First-principles data

We ran DFT (r2SCAN) on the (010) surface of Sc6Au5Ag (Cmmm, No. 65) (slab thickness = 7.2 Å) and found that its work function is 3.59 eV.
We ran r2SCAN+D3(BJ) on Ba5O4 (I4/m) and found that its density of states within about 0.2 eV of the Fermi level is 0.322 states/eV per atom.